First-principles data

ordered HfSe$_{0.25}$S$_{1.75}$ (space group P3m1, no. 156) was studied in PBE+D3(BJ) (remark: doubtful), where its total (electronic + ionic) dielectric constant equals 32.0.
Within DFT-PBE, Al2AsP (space group P-4m2) (remark: doubtful) is found to have a total (electronic + ionic) dielectric constant of 11.0.
Within DFT-PBE, MgCd$_2$SeTe$_2$ (space group P3m1, no. 156) (remark: doubtful) is found to have a total (electronic + ionic) dielectric constant of 10.6.
As measured, Lu2O3 (cubic, Ia-3) has a static permittivity of 12.5 (bulk value). Within DFT-r2SCAN, Lu$_2$O$_3$ (space group R$\bar{3}$c, no. 167) is found to have a total (electronic + ionic) dielectric constant of 14.3.
Ge$_3$Sn$_2$SiN$_8$ (space group R$\bar{3}$m, no. 166) was studied in DFT-PBE, where its total (electronic + ionic) dielectric constant equals 16.9.
Within DFT-PBE, Li2TaNbO6 (space group R3) is found to have a total (electronic + ionic) dielectric constant of 41.0.
ZnSiN$_2$ (space group R3m, no. 160) was studied in DFT-PBE (remark: doubtful), where its total (electronic + ionic) dielectric constant equals 11.4.
Within r2SCAN+D3(BJ), CdMg2ZnTe4 (space group Pm) is found to have a total (electronic + ionic) dielectric constant of 8.6.
As measured, NaNbO3 (perovskite, Pbcm) has a static permittivity of 350. Within DFT-PBEsol, NaNbO$_3$ (space group R3c, no. 161) is found to have a total (electronic + ionic) dielectric constant of 53.0.
Mg2Zn2SnSiO8 (space group Imm2) was studied in DFT-r2SCAN, where its total (electronic + ionic) dielectric constant equals 12.0.
Within DFT-PBEsol, As3N5 (space group Imm2) is found to have a total (electronic + ionic) dielectric constant of 14.5.
Within DFT-PBE, AlB$_3$As$_4$ (space group P$\bar{4}$3m, no. 215) (remark: doubtful) is found to have a total (electronic + ionic) dielectric constant of 11.4.